Simulation summary

a-InGaZnO (In:Ga:Zn = 3:2:1), Zn atom (neighbours O at 1.91, 1.91 and 2.09 Å; H at 1.64 Å; nearest metal Zn at 3.05 Å; 1.64 Å from the defect) at interstitial H (charge -1; as H on metal; nearest metals Zn at 1.6 Å, In at 1.9 Å, In at 2.8 Å, Ga at 3.1 Å and In at 3.4 Å) by HSE06 on r²SCAN geometries (remark: such values missed their lab check; a learned potential made the glass; usually not the lowest form at this charge; includes a lasting rearrangement of the glass) => ⁶⁷Zn quadrupole coupling constant (C_Q) 23.3 MHz, ηQ 0.64
rutile SnO2 [P4_2/mnm, tetragonal], Sn vacancy neighboring a substitutional Nb impurity at the Sn site (V_Sn–Nb_Sn), charge -2, spin 1/2, about C1 symmetry, nucleus: O with 3 Sn at 2.07 to 2.08 Å, 2.62 Å from the atom with the most spin by DD-PBE0 on HSE06 geometries => a_iso(¹⁷O) -12.9 MHz, electron–nuclear dipolar coupling constant T for ¹⁷O (A∥ = A_iso + 2T) -12.0 MHz, electric quadrupole interaction constant eQV_zz/h of O-17 5.79 MHz, net spin within the atom's Voronoi cell 0.064 electrons
anatase TiO2(001) hydroxylated to 4.7 terminal OH groups/nm², I atom (in I2Ti; bonded to Ti; accepting an H bond from O; one of 2 alike) of the adsorbed product of the step O-H* + O-TiI3* → (O)2TiI2* + HI (earlier: TiI4 binds at O-H and loses I as HI), surface concentration Γ = 0.78 nm⁻² by HSE06 ΔSCF on r²SCAN+rVV10 geometries (remark: not checked against measurements; the real surface's full reconstruction is left out; the product may have lower forms) => core-level I 3d5/2 binding-energy shift (relative to I bonded to Ti in gaseous titanium tetraiodide) -1.07 eV
2H-WSe2 (P63/mmc) with P on 2.08% of the Se sites (6.7×10²⁰ cm⁻³), bulk layered crystal, periodic array of neutral dopants, at the undoped r2SCAN+rVV10 lattice, no spin-orbit coupling by r²SCAN on r²SCAN+rVV10 geometries (remark: not checked against measurements) => ratio of free-hole concentration to dopant concentration 1
HfZrO4 [Pc, monoclinic], substitutional F impurity at the O site neighboring a substitutional F impurity at the O site (F_O–F_O), polar orthorhombic phase, Hf and Zr in alternate (001) planes, charge -1, spin 1/2, on the O site with 1 Hf and 2 Zr at a mean 2.11 Å and the O site with 1 Hf and 2 Zr at a mean 2.11 Å, about C1 symmetry, nucleus: Hf with 7 O at 2.04 to 2.23 Å, 3.5 Å from the atom with the most spin by r²SCAN on HSE06 geometries (remark: hardly checked against measurements for such a metal; this charge is never the stable one; the isotropic part lacks core polarization) => ¹⁷⁷Hf Fermi contact hyperfine interaction -13.4 MHz, ¹⁷⁷Hf dipolar HFC A_dip (A∥ = A_iso + 2A_dip) 2.10 MHz
a single H adatom on bare InP(110) by transition-state theory on HSE06//r²SCAN+rVV10 with r²SCAN+rVV10's prefactor (remark: the same calculation in r2SCAN+rVV10 missed its lab check on barriers) => adatom hop rate per path along the second-easiest diffusion direction at 25 °C 1e-12 s⁻¹, adatom hop rate per path along the second-easiest diffusion direction at 100 °C 1.2e-07 s⁻¹, adatom hop rate per path along the second-easiest diffusion direction at 250 °C 0.079 s⁻¹, adatom hop rate per path along the second-easiest diffusion direction at 400 °C 140 s⁻¹
zero-bias (short-circuit) wurtzite GaN(0001) capacitor with two IrO2-terminated SrIrO3(001) contacts, 8 cation planes, cubic perovskite SrIrO3 electrodes strained to the film, single domain by r²SCAN+rVV10 (remark: not checked against measurements; an electrode reconstructed; an interface reacted; sensitive to spin) => internal electric field along the film normal (positive along the polarization) -1.0 MV/cm
amorphous In-Zn oxide (In:Zn = 1:2), O atom (bonded to 1 In and 3 Zn; 2.85 Å from the defect) at an O vacancy holding two H (charge 0; as two H on metals; the missing O was bonded to 1 In and 3 Zn; nearest metals Zn at 1.8 Å, In at 1.8 Å, Zn at 2.2 Å, Zn at 2.7 Å and In at 3.2 Å) by LAK on r²SCAN geometries (remark: such values missed their lab check; a learned potential made the glass) => C_Q(¹⁷O) 2.31 MHz
amorphous indium gallium oxide with an atomic In:Ga ratio of 1:5, O atom (bonded to 1 In and 2 Ga; 3.90 Å from the defect) at an O vacancy with two H 4.0 and 5.8 Å away (charge +2; as one H on metal and a hydroxyl; the missing O was bonded to 3 Ga; the metals nearest to the vacant site are Ga at 2.1 Å, Ga at 2.2 Å, Ga at 2.6 Å, Ga at 2.8 Å and Ga at 3.0 Å) by DFT-r2SCAN (remark: not checked against measurements; a learned potential made the glass; includes a lasting rearrangement of the glass; without the cell's charged background, about 0.2 eV higher per unit of positive charge; with the core hole its sign may differ) => O 1s BE shift (initial state only) vs. mean O BE of the defect-free film 0.42 eV, ΔEB(O 1s, initial state) with respect to the same site in the defect-free cell 0.50 eV
initially bare α-Al2O3(1-102), after replacing 12.3 O per nm² by S, reaction O(surface) + H2S(g) → S(surface) + H2O(g), 1.22 nm² surface cell by RPA@PBEsol//r²SCAN+rVV10 (remark: not checked against measurements; a rebuilt layer, which a real surface needn't reach) => mean energy of reaction for building up this coverage from zero 0.86 eV
bare Rh(111), surface Rh atom (bonded to 9 Rh, and to C of the adsorbate; 0.1 Å above the adsorbate-free surface's top heavy atom; one of 3 alike) beside the adsorbed product of the step NMe2* → NMe* + CH3* (earlier: NMe2 is adsorbed alone), coverage 1.01 per nm² by r²SCAN on r²SCAN+rVV10 geometries (remark: the product may have lower forms) => Bader effective charge of rhodium in the ground state 0.04 e, Bader charge of Rh with the core hole (hole charge included) -0.08 e, spread of the Rh 3d5/2 initial-state shifts across like atoms (highest minus lowest) 0.10 eV
NH3 adsorbed on Ir(100), surface cell area 1.19 nm² by RPBE//rev-vdW-DF2 (remark: at best metastable in rev-vdW-DF2; a forced packing, past saturation) => ΔE_ads per adsorbate (mean, 8.4 nm^-2, negative = exothermic) 0.09 eV
Ge [Fd-3m], ordered alloy with P on 1 of 16 Ge sites, neutral Ge15P cell of symmetry R3m, in tension along [111], other stresses relaxed by DFT-r2SCAN => lateral strain in the [1-10] direction at 15% elongation -1.9 %, lateral strain in the [1-10] direction at 17.5% elongation -2.1 %, lateral strain in the [1-10] direction at 20% elongation -2.2 %
GaN(10-10) surface with one NH2 bonded to each topmost Ga atom and one H to each topmost N atom, reaction N-H* + Ti(NMe2)4 → N-Ti(NMe2)3* + HNMe2 (first ligand exchange), 0.99 nm² supercell by transition-state theory on HSE06-D3(BJ)//r²SCAN+rVV10 (remark: r2SCAN+rVV10 missed its lab check on barriers) => log10 k for the surface reaction of the adsorbed reactant (k in s⁻¹, 100 °C) 3.5, log10 k for the surface reaction of the adsorbed reactant (k in s⁻¹, 200 °C) 5.4, log10 k for the surface reaction of the adsorbed reactant (k in s⁻¹, 300 °C) 6.7, log10 k for the surface reaction of the adsorbed reactant (k in s⁻¹, 400 °C) 7.7
near-interface N_O in an a-HfO2/a-InGaZn4O7 stack, 2.8 Å deep in the a-HfO2 layer measured from interface 2, bonded to 3 Hf and 1 Zn by HISS (remark: one site in one model; includes a wider rearrangement of the stack; not converged with the cell's size; the same calculation in HSE06 missed its lab check) => +5/+2 trap level above the valence band edge of amorphous InGaZn4O7 2.33 eV, +2/+1 trap level above the valence band edge of amorphous InGaZn4O7 2.58 eV, +1/-1 trap level above the valence band edge of amorphous InGaZn4O7 2.61 eV
H-terminated Si(111) (one H per surface Si atom), etch step (*Si)2SiI2 → the surface without it + SiI2(g) (SiI2 leaving; once the site has reacted with 1 HI), 1.15 nm² surface cell by r²SCAN+rVV10 (remark: its k-points omit Γ, so the gap may be too wide) => vacuum-aligned HOMO level of the starting slab -5.36 eV, pre-reaction lowest unoccupied energy level of the slab with respect to vacuum -3.89 eV, highest occupied eigenvalue of the reacted slab, referenced to the vacuum level, with no gas-phase products present -5.01 eV, slab LUMO energy vs. vacuum after reaction, with any gas-phase product removed -4.26 eV